[DFT (PBEsol)] B₈P₆SbAs in Amm2 (remark: doubtful: it relaxed to a cell whose proportions differ from the given one's by over 8%): electron band mass = 0.30 m_0
[DFT (r2SCAN)] FrOsF6 in R-3 (remark: doubtful): electron band mass = 6.54 m_0